Calculations on ZrBeGa (P6<sub>3</sub>/mmc) with r2SCAN yield a V/N of 15.3 Å³/atom.
Calculations on BaSrAg<sub>4</sub>Se<sub>4</sub> (P4/mmm) with HSEsol yield a V/N of 23.4 Å³/atom.
With r2SCAN, we obtain for GdNiGe (Pnma) a V/N of 18.0 Å³/atom.
With r2SCAN, we obtain for K<sub>2</sub>NaOsO<sub>6</sub> (Fm-3m) a V/N of 14.3 Å³/atom.